## NiCoTa$_2$Ti$_4$ (P4/mmm)
DFT-r2SCAN results
unit-cell edge length a: 3.006 Å
lattice constant c: 6.786 Å
D$_{calc}$: 9.085 g/cm^3
average nearest-neighbour interatomic distance: 2.659 Å
average distance between Ni and its 8 nearest neighbours: 2.592 Å
average distance between Co and its 8 nearest neighbours: 2.592 Å